First-principles data

HSE06 run on MgCu₇S₅Se₃ (#156) finished: N(E) within ~0.4 eV of EF = 0.604 states/eV per atom
HSE06 run on K₂ScH₅ (#123) finished: calculated bandgap energy = 3.68 eV
MACE-MPA-0 (machine-learned potential) run on HfTa3Zn8 (P3m1) finished: C44 = 73.88 GPa, Poisson's ratio νH in the Hill approximation = 0.292, longitudinal wave velocity of the polycrystalline aggregate = 4.661 km s⁻¹, polycrystalline transverse sound velocity = 2.524 km s⁻¹, ΘD (elastic) = 338.4 K
HSE06 run on Zr2HgSn (P4/mmm) finished: N(E) within ~0.2 eV of EF = 0.608 states/eV per atom, average Fermi velocity = 4.947 10⁵ m/s
r2SCAN run on SnGeO4 (Cmmm), +2.4% biaxial strain in the (100) plane, other dimensions held finished: hole conductivity effective mass (directional harmonic mean) = 1.470 m_0, energy difference ΔE with respect to the unstrained lattice = 20.11 meV/atom, ⟨σ∥⟩ (tension positive) = 12.45 GPa
HSE06 run on Ca2MoO5 (C2), -0.75% biaxial strain in the (001) plane finished: average volume per atom = 15.0 Å3/atom
SevenNet-l3i5 (machine-learned potential) run on Mn₂IrCo₂PdAl₂ (#47) finished: average volume per atom = 13.2 Å3/atom
LDA run on Cs2PbHfSe4 (P2/m) (remark: doubtful: it includes the strain energy of another functional's geometry) finished: E_f = -1.14 eV/atom
PET-MAD-S 1.6 (machine-learned potential) run on Sr₂ScTaO₆ (#123) finished: average volume per atom = 13.3 Å3/atom
WC run on HfV (Pm-3m), spins parallel finished: net magnetization = 0.74 μB per atom
HSE06 run on Li₂AgF₃ (#164), at 3 GPa finished: effective mass of electrons = 1.15 m_0
r2SCAN run on TiMoNiCo₅ (#25) (remark: doubtful) finished: average volume per atom = 11.6 Å3/atom
HSE06 run on Pb₅Mg₂Se₂Te₅ (#160), +1.5% biaxial strain in the (0001) plane finished: strain component in the direction normal to (0001) = -1.443 %
MACE-MPA-0 (machine-learned potential) run on Bi₂Te₃O₁₀ (#15) (remark: doubtful: it relaxed to a cell whose proportions differ from the given one's by over 8%) finished: lowest q = 0 optical phonon frequency ν_opt (minus sign if imaginary) = 33.83 1/cm
PBEsol run on Ni₅PbGe (#123), on the lattice of Pt5PbGe finished: average nearest-neighbor distance = 2.589 Å, average Ni-site bond length (first coordination sphere) = 2.736 Å
LDA run on RuSe₄ (#12) finished: E_f = -0.16 eV/atom